DFT results

1. β-gallia, sulfur–zinc defect pair (S_O–Zn_Ga), charge +3, at a 6-fold site of Ga and a 4-fold site of O, C1 but nearly Cs symmetry, local vibrational mode: the highest of 2: PBEsol at r2SCAN's lattice (remark: its lab check passed, but had no case like this) harmonic wavenumber 883 cm-1